First-principles data

[HSE06+D3(BJ)-ATM] chalcopyrite silver gallium sulfide, (110) surface, 8.2 Å thick film: ionization potential (IP) = 6.69 eV
[PBE] TiNb3Al2C2 (No. 156), point defect N(C) (next to 3 Nb and 3 Ti), substitution level 1/8: electronic density of states near the Fermi level (within about 0.4 eV) = 0.383 states/eV per atom
[MACE-MPA-0 (machine-learned potential)] MoGeSi (No. 63): lowest zone-center optical phonon frequency (negative if imaginary) = 153.8 cm⁻¹
[PBE] InGaAlN3 (No. 156), point defect Cd(Al), substitution level 1/4 (remark: doubtful: the moment doesn't fit the electron count, so bands are partly filled on this k-mesh): net spin magnetic moment per cell = 0.614 μ_B, highest spin moment of any atom = 0.087 μ_B